Computed values

amorphous InGaZnO4 of low density (5.53 g/cm³), In atom (neighbours O at 2.10, 2.11, 2.12, 2.14 and 2.35 Å; nearest metal Zn at 2.99 Å; 4.77 Å from the defect) at an O vacancy (charge +1; the missing O was bonded to 2 In and 1 Ga; nearest metals Ga at 1.8 Å, In at 2.4 Å, In at 3.0 Å, Zn at 3.1 Å and In at 3.4 Å) / DFT (r2SCAN) (remark: a learned potential made the glass; it may ionize in a larger cell; this form is never the stable one in HSE06) / s-like net spin within the atom's PAW radius: 0.005 electrons / p-orbital spin population in the atom's PAW sphere: 0.002 electrons / d-orbital spin population in the atom's PAW sphere: 0.000 electrons